DFT results

tetragonal Al2RhRu [No. 123] was studied in PET-OMat-S (machine-learned potential), where its C44 equals 109.8 GPa, its ν_VRH equals 0.265, its polycrystalline longitudinal sound velocity equals 6.498 km s⁻¹, its shear sound speed (polycrystalline) equals 3.674 km s⁻¹ and its θD from the mean sound velocity equals 510.6 K.
A neutral He interstitial in MgIn4Ga4 [I4/mmm] (27-atom cell, from the pure elements) was studied in PET-OMat-S (machine-learned potential) (remark: doubtful: it relaxed to a cell whose proportions differ from the given one's by over 8%), where its formation energy equals 1.8 eV.
Within MACE-MPA-0 (machine-learned potential), a neutral Ti-on-Pt antisite (site 2 of 4) in Ti2Pt9Ge [P4/mmm] (24-atom cell, from the pure elements) is found to have a formation energy of -0.1 eV.
Mo substituting for W in VWCr2 [P4/mmm] (1 in 8) was studied in GGA-PBEsol, where its DOS within ~0.4 eV of EF equals 0.611 states/eV per atom.
Within HSE06, a neutral In interstitial in In2NP [Pmm2] (24-atom cell, from the pure elements) (remark: doubtful: it includes the strain energy of another functional's geometry) is found to have a formation energy of 3.7 eV.
tetragonal Zn4Pt2Ba [No. 136] was studied in LDA, where its DOS within ~0.4 eV of EF equals 0.296 states/eV per atom.
Within HISS, a slab cut parallel to the (101) plane of AuTa (approximately 12 Å thick, {111} in cubic notation, with zirconium replacing the outermost tantalum) is found to have a calculated Eg of 0.0 eV.
Within r2SCAN+rVV10, a Fe dopant on an Ir site (FeIr) in tetragonal ZnNiIrTa [No. 119] (substitution level 1/8) is found to have a DOS within ~0.4 eV of EF of 0.376 states/eV per atom.
trigonal Al2AgAu2La [No. 164] was studied in GGA-PBEsol (remark: without LO-TO splitting), where its maximum zone-center phonon frequency (no LO-TO splitting) equals 271 cm-1.
Within r2SCAN+D3(BJ), the (100) facet of tetragonal In3AuBa [No. 107] (4.7 Å thick layer) is found to have a work function of 3.6 eV.
A neutral vacancy on the In sublattice (VIn) (site 2 of 6) in triclinic Al2In6P5As3 [No. 1] (32-atom cell, μi = μi(pure element)) was studied in LDA (remark: doubtful: it includes the strain energy of another functional's geometry), where its formation energy equals 4.1 eV.
A Zn dopant on a Mo site (ZnMo) (6-fold site) in tetragonal Mo3B2 [No. 127] (substitution level 1/18) was studied in r²SCAN, where its DOS within ~0.4 eV of EF equals 0.458 states/eV per atom.